Simulation summary

| Compound | System | Functional | Remark | Result |
|---|---|---|---|---|
| amorphous SiO2 with 2.1 OSiMe3 and 2.1 OH per nm² | C atom (in C3H6O2; bonded to 3 H and C) of reacted EtCOOH (turned into C4H9O2 (with CH3 from the slab, on Si)), coverage 0.69 per nm² | r²SCAN ΔSCF on r²SCAN+rVV10 geometries | its lab check passed, but had no case like this; one small patch, and a learned potential made the glass; the surface is metastable, as it has a lower form; other products may be lower | C 1s core-level binding energy (CLBE, from the surface's pre-adsorption vacuum level, aligned to one measured peak) 289.72 eV |
| amorphous HfO2 surface with F at an areal density of 6.7 atoms/nm² | C atom (bonded to 3 H and C; 0.5 Å above the adsorbate-free surface's top heavy atom) of intact adsorbed AlEt3, coverage 0.84 per nm² | r²SCAN ΔSCF on r²SCAN+rVV10 geometries | its lab check passed, but had no case like this; one small patch, and a learned potential made the glass; the surface is metastable, as it has a lower form | C 1s core-level binding energy (CLBE, from the surface's pre-adsorption vacuum level, aligned to one measured peak) 289.38 eV |
| bare (10-10)-oriented β-Si3N4 surface | C atom (bonded to 2 H, C and Zn; C-C 1.52 Å, C-Zn 2.07 Å) of intact adsorbed ZnEt2, coverage 0.76 per nm² | HSE06 ΔSCF on r²SCAN+rVV10 geometries | its lab check passed, but had no case like this; at best metastable, as a reacted form is lower | C 1s core-level binding energy (CLBE, from the surface's pre-adsorption vacuum level, aligned to one measured peak) 289.69 eV |
| clean (1-102) face of Al2O3 in the alpha phase | C atom (bonded to 3 H and C; one of 2 alike) of intact adsorbed acetylacetone (enol), coverage 0.82 per nm² | HSE06 ΔSCF on r²SCAN+rVV10 geometries | at best metastable, as a reacted form is lower | C 1s core-level binding energy (CLBE, from the surface's pre-adsorption vacuum level, aligned to one measured peak) 291.41 eV |
| Mo(110) with one threefold-site O atom per two top-layer Mo atoms (2×1 periodicity) | C atom (bonded to 2 H, O and C; C-O 1.44 Å, C-C 1.51 Å; one of 2 alike) of intact adsorbed Si(OEt)4, coverage 0.89 per nm² | r²SCAN ΔSCF on r²SCAN+rVV10 geometries | its lab check passed, but had no case like this; at best metastable, as a reacted form is lower; the hole is probably overscreened in this small cell | binding energy of the C 1s photoemission line (zero at the Fermi level, calibrated using one measured line) 286.85 eV |
| OH-terminated m-ZrO2(-111) (4.5 bridging OH nm⁻²) | C atom (bonded to 3 H and C) of intact adsorbed SiMe3(OEt), coverage 0.75 per nm² | r²SCAN ΔSCF on r²SCAN+rVV10 geometries | its lab check passed, but had no case like this; a bond of the surface opens | C 1s core-level binding energy (CLBE, from the surface's pre-adsorption vacuum level, aligned to one measured peak) 290.27 eV |
| Ru(0001), with a full layer of H in fcc hollows | C atom (in C8H22N2Si; bonded to N and 3 C; C-N 1.48 Å, C-C 1.53 Å) of reacted SiH2(NHtBu)2 (turned into C8H23N2Si (with H from the slab, on Ru)), coverage 0.63 per nm² | r²SCAN ΔSCF on r²SCAN+rVV10 geometries | its lab check passed, but had no case like this; other products may be lower; the hole is probably overscreened in this small cell; a charge-transfer final state, so the main line may lie higher | binding energy of the C 1s photoemission line (zero at the Fermi level, calibrated using one measured line) 286.62 eV |